Calculated properties

Formula  Space group  Method  Volume [A^3/atom]
orthorhombic SrMg2Pt  Cmcm, #63  GGA-PBEsol  24